Calculated properties

Q: What does r²SCAN+rVV10 give for Cd2P3Cl (C2/c, #15)?
A: The magnetic moment is 0.00 μ_B/atom.

Q: What does G0W0 from HSE06 give for half-Heusler SnPtTi (start: HSE06)?
A: The minimum direct G0W0 band gap (HSE06 starting point) is 1.86 eV and the excess of the smallest direct quasiparticle bandgap over the fundamental one in one-shot GW from HSE06 is 0.67 eV.

Q: What does r2SCAN give for GeSi7 (I213)?
A: The average volume per atom is 20.4 A^3/atom.

Q: What does r2SCAN give for a (10-2) slab of tantalum vanadium carbide TaVC (P2/m, #10)?
A: The E_vac − EF is 4.46 eV.

Q: What does HSE06+D3 give for HgAg2GeSe4 (I-42m, #121)?
A: The calculated minimum vertical gap between the valence and conduction bands is 0.60 eV, the calculated electronic band gap Eg with SOC included is 0.51 eV, the mass density is 6.57 g cm⁻³ and the energy relative to competing phases is 23 meV atom⁻¹.

Task: estimate the r²SCAN+U result for the (101) surface of NiO(OH) (Cm).
Answer: E_surf 0.63 J m-2

Q: What does the Wannier-Mott model (on r²SCAN's masses and permittivity) give for In2GeTe (I-42d, #122) (remark: by the Wannier-Mott model)?
A: The calculated binding energy of the exciton associated with the optical gap is 0.00 eV.

Task: estimate the r2SCAN result for the Mg-Ag compound Mg5Ag4 (I4/mmm, #139).
Answer: average volume per atom 18.5 A^3/atom

Task: estimate the r2SCAN result for the Sc-Zr compound Sc2Zr (C2/m, #12) (remark: the magnetic order is undecided).
Answer: magnetic moment 0.20 μ_B/atom

Q: What does r2SCAN give for the magnesium zinc selenide MgZn2Se3 (Cc, #9)?
A: The average volume per atom is 23.9 A^3/atom.

Q: What does r2SCAN give for the (010) surface of MnB (Cmcm) (remark: on (010), next to Mn)?
A: The energy of dissociatively adsorbed H2O with adjacent fragments, using the r²SCAN functional is -0.43 eV.

Q: What does HSE06 give for Suzuki-type Li6MgCl8 (Fm-3m)?
A: The calculated Eg is 7.58 eV.

Q: What does r²SCAN+rVV10 give for Ca4Sn2O (I41/amd)?
A: The heat of formation is -1.40 eV per atom.

Task: estimate the r²SCAN+rVV10 result for Sc3AlO6 (Ia-3).
Answer: shear modulus 95 GPa and modulus of elasticity 244 GPa

Q: What does r²SCAN+rVV10 give for As4S3 (R-3m)?
A: The magnetic moment is 0.00 μ_B/atom.

Q: What does r²SCAN+rVV10 give for the barium tantalum oxide Ba3Ta2O7 (I4/mmm, #139)?
A: The K0 is 154 GPa.

Q: What does r²SCAN+rVV10 give for Sc4GeTe3 (Pm-3m, #221)?
A: The K0 is 74 GPa.

Q: What does r2SCAN give for a neutral missing silicon atom (Va_{Si}) in V2Ti2SiC3 (P63/mmc, #194) (Si-rich)?
A: The defect formation energy is 1.18 eV.

Q: What does r2SCAN give for the lithium iron niobium oxide Li24FeNb7O32 (R3m, #160)?
A: The mass density is 3.94 g cm⁻³, the energy relative to competing phases is 6 meV atom⁻¹ and the cohesion energy is 5.32 eV per atom.

Task: estimate the r2SCAN result for a (11-20) slab of iron cobalt gallium silicide Fe2Co4GaSi (R-3m, #166).
Answer: E_surf 2.37 J m-2

Task: estimate the derived from HSE06, and from the study of self-trapping (r²SCAN, with the carrier's self-interaction removed), with any spin-orbit correction result for cubic HfO2.
Answer: calculated energy gap, corrected for any spin-orbit coupling, minus the depth of the self-trapped electron state below the CBM 4.55 eV

Q: What does r2SCAN give for MnGe2Se4 (Pnma, #62)?
A: The heat of formation is -0.43 eV per atom.

Task: estimate the PBEsol result for the Th-Tl compound Th2Tl (I4/mcm, #140).
Answer: average volume per atom 29.9 A^3/atom

Q: What does evGW0 give for InGa2N3 (Cmc21)?
A: The calculated Eg is 2.39 eV.

Task: estimate the r2SCAN result for the stannite-type SnHgCu2Se4(001) surface (remark: on (001), next to Cu and Se).
Answer: energy of dissociatively adsorbed H2 with adjacent fragments, using the r²SCAN functional 1.61 eV

Task: estimate the r2SCAN result for Mn2Al3Si2 (Cm).
Answer: average volume per atom 13.2 A^3/atom

Task: estimate the r2SCAN result for a (012) slab of hafnium niobium carbide HfNbC (Pmn21, #31).
Answer: E_surf 2.53 J m-2

Task: estimate the r2SCAN result for the (100) surface of BeSO4 (I-4).
Answer: ionization potential 9.10 eV

Q: What does r2SCAN give for a (201) slab of La-Cu-Ag compound La2Cu2Ag (P4/mbm, #127)?
A: The E_surf is 0.87 J m-2.

Q: What does r2SCAN give for Y3RuP4O16 (P1, #1)?
A: The heat of formation is -2.82 eV per atom.

Q: What does r²SCAN+rVV10 give for a (10-17) slab of barium gadolinium oxide BaGdO2 (R-3m, #166)?
A: The E_surf is 0.78 J m-2.

Q: What does r2SCAN give for PaPt3 (P63/mmc)?
A: The average volume per atom is 18.0 A^3/atom.